DFT results

Crystal & Space group & System & Functional & Remark & Result \\
\hline
amorphous In-Ga-Zn-O (In:Ga:Zn = 2:1:2) & - & O atom (neighbours In at 2.08 Å (which has 5 O), In at 2.09 Å (5 O), In at 2.18 Å (6 O); 2.96 Å from the defect) at an O vacancy (charge +1; the missing O was bonded to 3 In and 1 Ga; nearest metals Ga at 1.8 Å, In at 2.4 Å, In at 2.4 Å, In at 2.5 Å and Ga at 3.6 Å) & HSE06 on r2SCAN geometries & a learned potential made the glass; this form is never the stable one in HSE06 & net s spin on the atom (in its PAW sphere) 0.005 electrons; net p spin on the atom (in its PAW sphere) 0.039 electrons \\
neutral As atom interacting with a neutral Tl atom in vacuum & - & lowest electronic state found, head-on collision, vs. center-of-mass energy & scalar-relativistic r2SCAN & not checked against measurements & distance of closest approach (at 300 eV) 0.938 Å; distance of closest approach (at 1000 eV) 0.695 Å; distance of closest approach (at 3000 eV) 0.510 Å \\
dissociation of adsorbed Al(N(CH$_3$)$_2$)3Cl into adsorbed Al(N(CH$_3$)$_2$)3 and Cl on Al-terminated Al$_3$Ta(110) & - & - & harmonic transition-state theory on RPBE//rev-vdW-DF2 & - & log10 of the forward rate constant in s⁻¹ (200 °C) 8.8; log10 of the forward rate constant in s⁻¹ (300 °C) 9.7; log10 of the forward rate constant in s⁻¹ (400 °C) 10.4; log10 of the backward rate constant in s⁻¹ (300 °C, per site at unit coverages) 3.6 \\
amorphous In-Ga-Zn-O (In:Ga:Zn = 5:1:6) & - & O atom (bonded to 2 In and 2 Zn; 3.77 Å from the defect) at interstitial H (charge -1; as a hydroxyl; nearest metals In at 2.5 Å, In at 2.6 Å, Zn at 2.6 Å, Zn at 2.7 Å and In at 2.9 Å) & r²SCAN & such values missed their lab check; a learned potential made the glass; it may ionize in a larger cell; metals trap two of the electrons, and in HSE06 such forms are almost never as stable as charge +1; includes a lasting rearrangement of the glass & quadrupole coupling C_Q of ¹⁷O 3.14 MHz; field-gradient asymmetry η 0.71 \\
ZrO$_2$ (polar orthorhombic Pca2₁) doped with Ca on 3.12% of the cation sublattice and charge-balanced by vacancies on 1.56% of O sites & - & biaxially strained (-2%) (111) film, single Zr$_{31}$CaO$_{63}$ SQS, coherent polarization reversal through the tetragonal structure & r2SCAN+rVV10 & - & volume per cation site (at the transition state) 33.58 Å³; theoretical band gap (at the transition state) 4.12 eV \\
gaseous Cu(SiCl3) & - & - & ωB97X-D3(BJ) & - & dipole moment 5.52 D \\
Ga dangling bond (backed by three N) with added Cl near the interface of Al2SiO5 on GaN(0001) & - & depth 0.8 Å in the GaN, Ga-polar (0001) face against Al$_2$SiO$_5$, interface 1 & HISS & one site in one model; a lower structure may be missing; the passivant also bonds to other atoms; includes a wider rearrangement of the stack; the same calculation in HSE06 missed its lab check & transition level above valence band of GaN (+2/0) 1.01 eV \\
Cu substituting for one Ru atom at a depth of 1.3 Å in Al-terminated RuAl(100) & - & - & r2SCAN+rVV10 on rescaled rev-vdW-DF2 geometries & the same calculation in rev-vdW-DF2 missed its lab check on pure metals & substitution energy (Cu taken from solid Cu, Ru returned to solid Ru) 0.81 eV; segregation energy (from the like site 4.3 Å deep, negative if this site is favored) 0.65 eV \\
IGZO (ZnInGaO$_4$) & R3m, No. 160 & Hf on the In site (HfIn), ordered host, defect in charge state +1 & r²SCAN & - & on-site force constant of Hf (softest direction) 11.8 eV/Å²; on-site force constant of Hf (intermediate direction) 22.6 eV/Å²; on-site force constant of Hf (stiffest direction) 22.6 eV/Å² \\
reactant complex of the gas-phase reaction Al(CH3CH(CH3)O)(CH3)2 + Si(OH)3(Si(OH)3) → Al(Si(OH)3)(CH3)2 + Si(OH)3(OCH(CH3)2) & - & singlet; second reactant: a molecular model of an oxygen vacancy, which is an Si-Si bond; surface modeled: silica & ωB97X-D3(BJ) & - & Al-O distance (bond that the reaction breaks) 1.78 Å; Al-O Mayer bond order (bond that the reaction breaks) 0.79; Si-Si distance (bond that the reaction breaks) 2.32 Å; Si-Si Mayer bond order (bond that the reaction breaks) 0.88; Al-Si distance (bond that the reaction forms) 3.20 Å; Al-Si Mayer bond order (bond that the reaction forms) 0.00 \\
carborundum (SiC) & P6$_3$mc, No. 186 & substitutional Ge on the C site at the (6,2) double Shockley stacking fault on the (0001) plane, 4H polytype, Zhdanov notation read towards the Si face, charge state 0 & PBEsol on rescaled r2SCAN geometries (VASP) & not checked against measurements & segregation energy (on the site nearest the fault plane, negative if bound, from the bulk's cubic site) 0.027 eV; segregation energy (on the lowest site near the fault, negative if bound, from the bulk's cubic site) 0.015 eV \\
gas-phase dissociation Ni(MeCp)(allyl) → Ni(allyl) + MeCp & - & - & PBE0-D3(BJ)//ωB97X-D3(BJ) & not checked against measurements & bond dissociation energy at 0 K 3.68 eV \\